We ran PBE+D3(BJ) on trigonal HfSnPtSe₆ [P3m1] (+1% [11̄00] uniaxial strain) and found that its mean transverse strain is -0.331 %.
We ran PBE on Ta5Ge3 [I4/mcm] (-0.5% uniaxial strain along [110]) and found that its mean transverse strain is 0.144 %.